First-principles data

We ran PBE0-D3(BJ) on the gas-phase reaction Ti(NEt2)4 + NH3 → Ti(NH2)(NEt2)3 + HNEt2 and found that its magnitude of the imaginary frequency at the transition state is 1198 1/cm, its interatomic distance between nitrogen and hydrogen in the transition state, for the bond that breaks is 1.269 Å, its interatomic distance between titanium and nitrogen in the transition state, for the bond that breaks is 2.206 Å, its N···H separation in the TS structure for the nascent bond is 1.289 Å and its Ti···N separation in the TS structure for the nascent bond is 2.239 Å.
We ran PBE0-D3(BJ) on the gas-phase reaction CoI2 + SiH4 → CoHI + SiH3I (remark: spin-orbit coupling is treated only roughly) and found that its magnitude of the imaginary frequency at the transition state is 126 1/cm, its interatomic distance between silicon and hydrogen in the transition state, for the bond that breaks is 1.802 Å, its interatomic distance between cobalt and iodine in the transition state, for the bond that breaks is 2.589 Å, its Co···H separation in the TS structure for the nascent bond is 1.628 Å and its I···Si separation in the TS structure for the nascent bond is 2.683 Å.
When the gas-phase reaction cyclo[C(CH3)(SiCl3)CHCHCHCH] → cyclo[C(CH2)CHCHCHCH] + SiHCl3 is calculated with PBE0-D3(BJ), the magnitude of the imaginary frequency at the transition state is 464 1/cm, the C-H separation at the saddle point for the dissociating bond is 1.672 Å, the Si-C separation at the saddle point for the dissociating bond is 2.411 Å and the TS Si···H distance (bond formation) is 1.538 Å.
When the gas-phase reaction SiF4 + H2O → SiF3(OH) + HF is calculated with PBE0-D3(BJ), the magnitude of the imaginary frequency at the transition state is 849 1/cm, the interatomic distance between oxygen and hydrogen in the transition state, for the bond that breaks is 1.160 Å, the interatomic distance between silicon and fluorine in the transition state, for the bond that breaks is 1.891 Å, the F···H separation in the TS structure for the nascent bond is 1.192 Å and the Si···O separation in the TS structure for the nascent bond is 1.750 Å.
When the gas-phase reaction GaH3 + NH3 → GaH2(NH2) + H2 is calculated with PBE0-D3(BJ), the magnitude of the imaginary frequency at the transition state is 1342 1/cm, the interatomic distance between nitrogen and hydrogen in the transition state, for the bond that breaks is 1.422 Å, the interatomic distance between gallium and hydrogen in the transition state, for the bond that breaks is 1.858 Å, the transition-state H-H bond length (bond being formed) is 0.984 Å and the Ga···N separation in the TS structure for the nascent bond is 1.970 Å.
When the gas-phase reaction TeH(OH) → Te + H2O is calculated with PBE0-D3(BJ), the magnitude of the imaginary frequency at the transition state is 1492 1/cm, the interatomic distance between tellurium and hydrogen in the transition state, for the bond that breaks is 1.757 Å, the interatomic distance between tellurium and oxygen in the transition state, for the bond that breaks is 2.159 Å and the O···H separation in the TS structure for the nascent bond is 1.392 Å.
We ran PBE0-D3(BJ) on the gas-phase reaction Sc(OEt)3 + NH3 → Sc(NH2)(OEt)2 + EtOH and found that its magnitude of the imaginary frequency at the transition state is 573 1/cm, its interatomic distance between nitrogen and hydrogen in the transition state, for the bond that breaks is 1.460 Å, its interatomic distance between scandium and oxygen in the transition state, for the bond that breaks is 2.140 Å, its O···H separation in the TS structure for the nascent bond is 1.113 Å and its Sc···N separation in the TS structure for the nascent bond is 2.142 Å.
When the gas-phase reaction MoHBr4 → MoBr3 + HBr is calculated with PBE0-D3(BJ), the magnitude of the imaginary frequency at the transition state is 549 1/cm, the interatomic distance between molybdenum and hydrogen in the transition state, for the bond that breaks is 2.122 Å, the interatomic distance between molybdenum and bromine in the transition state, for the bond that breaks is 2.700 Å and the Br···H separation in the TS structure for the nascent bond is 1.507 Å.
When the gas-phase reaction GaCl2(OiPr) → GaHCl2 + Me2CO is calculated with PBE0-D3(BJ), the magnitude of the imaginary frequency at the transition state is 623 1/cm, the interatomic distance between carbon and hydrogen in the transition state, for the bond that breaks is 1.676 Å, the interatomic distance between gallium and oxygen in the transition state, for the bond that breaks is 1.925 Å and the Ga···H separation in the TS structure for the nascent bond is 1.663 Å.
When the gas-phase reaction W(NtBu)2(NMe2)2 + H2 → W(NtBu)2H(NMe2) + HNMe2 is calculated with PBE0-D3(BJ), the magnitude of the imaginary frequency at the transition state is 1148 1/cm, the H···H separation in the TS geometry for the bond undergoing cleavage is 0.960 Å, the interatomic distance between tungsten and nitrogen in the transition state, for the bond that breaks is 2.161 Å, the N···H separation in the TS structure for the nascent bond is 1.406 Å and the W···H separation in the TS structure for the nascent bond is 2.010 Å.
When the gas-phase reaction ZrCp2(OiPr)2 → ZrCp2(OH)(OiPr) + propene is calculated with PBE0-D3(BJ), the magnitude of the imaginary frequency at the transition state is 1771 1/cm, the interatomic distance between carbon and hydrogen in the transition state, for the bond that breaks is 1.470 Å, the interatomic distance between oxygen and carbon in the transition state, for the bond that breaks is 1.783 Å and the O···H separation in the TS structure for the nascent bond is 1.180 Å.
When the gas-phase reaction Hf(vinyl)(OMe)3 → HfH(OMe)3 + C2H2 is calculated with PBE0-D3(BJ), the magnitude of the imaginary frequency at the transition state is 394 1/cm, the interatomic distance between carbon and hydrogen in the transition state, for the bond that breaks is 1.869 Å, the interatomic distance between hafnium and carbon in the transition state, for the bond that breaks is 2.490 Å and the Hf···H separation in the TS structure for the nascent bond is 1.892 Å.
We ran PBE0-D3(BJ) on the gas-phase reaction CrO2(OiPr)2 → CrO2(OH)(OiPr) + propene and found that its magnitude of the imaginary frequency at the transition state is 966 1/cm, its interatomic distance between carbon and hydrogen in the transition state, for the bond that breaks is 1.206 Å, its interatomic distance between oxygen and carbon in the transition state, for the bond that breaks is 2.311 Å and its O···H separation in the TS structure for the nascent bond is 1.583 Å.
When the gas-phase reaction BEt3 + H2O → BEt2(OH) + C2H6 is calculated with PBE0-D3(BJ), the magnitude of the imaginary frequency at the transition state is 1308 1/cm, the interatomic distance between oxygen and hydrogen in the transition state, for the bond that breaks is 1.223 Å, the interatomic distance between boron and carbon in the transition state, for the bond that breaks is 1.800 Å, the C···H separation in the TS structure for the nascent bond is 1.395 Å and the B···O separation in the TS structure for the nascent bond is 1.616 Å.
When the gas-phase reaction SiH2F2 → SiHF + HF is calculated with PBE0-D3(BJ), the magnitude of the imaginary frequency at the transition state is 1222 1/cm, the Si-H separation at the saddle point for the dissociating bond is 1.674 Å, the Si-F separation at the saddle point for the dissociating bond is 1.949 Å and the TS F···H distance (bond formation) is 1.143 Å.
We ran PBE0-D3(BJ) on the gas-phase reaction GaH2(NHtBu) → GaH2(NH2) + Me2C=CH2 and found that its magnitude of the imaginary frequency at the transition state is 1358 1/cm, its interatomic distance between carbon and hydrogen in the transition state, for the bond that breaks is 1.655 Å, its interatomic distance between nitrogen and carbon in the transition state, for the bond that breaks is 1.593 Å and its N···H separation in the TS structure for the nascent bond is 1.164 Å.
When the gas-phase reaction BiH3 + NH3 → BiH2(NH2) + H2 is calculated with PBE0-D3(BJ), the magnitude of the imaginary frequency at the transition state is 1395 1/cm, the interatomic distance between nitrogen and hydrogen in the transition state, for the bond that breaks is 1.215 Å, the interatomic distance between bismuth and hydrogen in the transition state, for the bond that breaks is 2.393 Å, the transition-state H-H bond length (bond being formed) is 1.128 Å and the Bi···N separation in the TS structure for the nascent bond is 2.276 Å.
We ran PBE0-D3(BJ) on the gas-phase reaction SiHMe(OEt)2 + HF → SiHMeF(OEt) + EtOH and found that its magnitude of the imaginary frequency at the transition state is 472 1/cm, its interatomic distance between fluorine and hydrogen in the transition state, for the bond that breaks is 1.277 Å, its interatomic distance between silicon and oxygen in the transition state, for the bond that breaks is 1.808 Å, its O···H separation in the TS structure for the nascent bond is 1.090 Å and its Si···F separation in the TS structure for the nascent bond is 2.023 Å.
When the gas-phase reaction AsBr3 + NH3 → AsBr2(NH2) + HBr is calculated with PBE0-D3(BJ), the magnitude of the imaginary frequency at the transition state is 325 1/cm, the interatomic distance between nitrogen and hydrogen in the transition state, for the bond that breaks is 1.409 Å, the interatomic distance between arsenic and bromine in the transition state, for the bond that breaks is 3.501 Å, the Br···H separation in the TS structure for the nascent bond is 1.598 Å and the As···N separation in the TS structure for the nascent bond is 1.896 Å.
We ran PBE0-D3(BJ) on the gas-phase reaction MgCp2 + HF → MgCpF + CpH and found that its magnitude of the imaginary frequency at the transition state is 773 1/cm, its interatomic distance between fluorine and hydrogen in the transition state, for the bond that breaks is 1.186 Å, its interatomic distance between magnesium and carbon in the transition state, for the bond that breaks is 3.146 Å, its C···H separation in the TS structure for the nascent bond is 1.388 Å and its Mg···F separation in the TS structure for the nascent bond is 1.909 Å.
When the gas-phase reaction Hf(NMe2)3(OtBu) → Hf(NMe2)3(OH) + Me2C=CH2 is calculated with PBE0-D3(BJ), the magnitude of the imaginary frequency at the transition state is 1568 1/cm, the interatomic distance between carbon and hydrogen in the transition state, for the bond that breaks is 1.258 Å, the interatomic distance between oxygen and carbon in the transition state, for the bond that breaks is 2.158 Å and the O···H separation in the TS structure for the nascent bond is 1.417 Å.
We ran PBE0-D3(BJ) on the gas-phase reaction AlH2(OMe) → AlH + MeOH and found that its magnitude of the imaginary frequency at the transition state is 1492 1/cm, its interatomic distance between aluminum and hydrogen in the transition state, for the bond that breaks is 1.725 Å, its interatomic distance between aluminum and oxygen in the transition state, for the bond that breaks is 1.837 Å and its O···H separation in the TS structure for the nascent bond is 1.303 Å.
We ran ωB97M-V on the gas-phase reaction In(NMe2)3 + H2S → In(NMe2)2(SH) + HNMe2 and found that its magnitude of the imaginary frequency at the transition state is 290 1/cm, its interatomic distance between sulfur and hydrogen in the transition state, for the bond that breaks is 1.448 Å, its interatomic distance between indium and nitrogen in the transition state, for the bond that breaks is 2.114 Å, its N···H separation in the TS structure for the nascent bond is 1.679 Å and its In···S separation in the TS structure for the nascent bond is 2.863 Å.
We ran PBE0-D3(BJ) on the gas-phase reaction Nb(OMe)5 + H2O → Nb(OH)(OMe)4 + MeOH and found that its magnitude of the imaginary frequency at the transition state is 811 1/cm, its interatomic distance between oxygen and hydrogen in the transition state, for the bond that breaks is 1.188 Å, its interatomic distance between niobium and oxygen in the transition state, for the bond that breaks is 2.183 Å, its O···H separation in the TS structure for the nascent bond is 1.222 Å and its Nb···O separation in the TS structure for the nascent bond is 2.218 Å.